Task: estimate the RPBE//rev-vdW-DF2 result for CH<sub>3</sub>N(a) → CH<sub>3</sub>(a) + N(a) on NiSi(111)-Ni/Si (remark: not checked against measurements).
Answer: reaction energy for separately adsorbed reactants and products -0.49 eV

Task: estimate the HSE06 on r²SCAN geometries result for 4H-SiC (P63mc) with As on 2.08% of the Si sites (1.0×10²¹ cm⁻³) (periodic array of neutral dopants, site beside 4 C (quasi-cubic), at the undoped r2SCAN lattice, site symmetry 3m, no spin-orbit coupling) (remark: this method missed its lab check; another form is close in energy, and other methods may prefer it).
Answer: calculated change in E<sub>g</sub> with doping (host-like valence edge to host-like conduction edge) -0.040 eV